Computed values

r2SCAN+rVV10 and r2SCAN gives ZnCd<sub>4</sub>Se<sub>5</sub> in R3m, No. 160 an elastic constant (C11) of 80.2 GPa, an elastic constant (C12) of 43.4 GPa, an elastic constant (C13) of 40.9 GPa, an elastic constant (C33) of 93.1 GPa, an elastic constant (C44) of 13.4 GPa and an elastic constant (C14) of -6.5 GPa. r2SCAN meta-GGA gives CaP<sub>2</sub>N<sub>4</sub> in Cc, No. 9 an elastic constant (C44) of 105 GPa, an elastic constant (C55) of 125 GPa, an elastic constant (C66) of 61.8 GPa, an elastic constant (C15) of 2.8 GPa, an elastic constant (C25) of 36.9 GPa and an elastic constant (C35) of -3.6 GPa.